Computed values

Q: What does r2SCAN+SOC give for AgAu2Zn [P4/mmm] (at p = 8 GPa)?
A: The electronic DOS in a window of about ±0.2 eV centered on the Fermi energy is 0.255 states/eV per atom and the mean Fermi speed is 11.85 10⁵ m/s.

Task: estimate the r2SCAN result for BaCo2N2Pd2Sr3 [Fmmm] (biaxially strained by +1% in the (010) plane).
Answer: wavenumber of the lowest-lying optical phonon at the Brillouin zone centre (negative if imaginary) -32.89 cm^-1

Q: What does PBEsol give for CuIrSn4 [P4/mmm]?
A: The resistivity ρ at 300 K is 17.0 μΩ cm.

Q: What does rVV10 give for MgMoO4 [Cmcm] (remark: doubtful)?
A: The conduction-band effective mass is 3.30 m_0.